Calculated properties

amorphous InGaZnO4 of low density (5.53 g/cm³), Ga atom (with a share of the trapped electrons; neighbours O at 1.81, 1.83 and 1.97 Å; nearest metal Ga at 2.46 Å; 2.46 Å from the defect) at interstitial H (charge -1; as a hydroxyl; nearest metals Zn at 2.4 Å, Ga at 2.5 Å, In at 2.5 Å, In at 2.8 Å and Ga at 3.2 Å) by HSE06 ΔSCF on r²SCAN geometries (remark: not checked against measurements; a learned potential made the glass; metals trap two of the electrons, and in HSE06 such forms are almost never as stable as charge +1; includes a lasting rearrangement of the glass; without the cell's charged background, about 0.2 eV higher per unit of positive charge) → core-level Ga 2p binding-energy shift (relative to its element's mean in the defect-free film) -0.26 eV
the gas-phase reaction CF2CCHC(CF2)OH → CF2CCHC(CF2)O + H by rev-vdW-DF2//PBE0-D3(BJ) → reaction enthalpy at 298 K 333.4 kJ/mol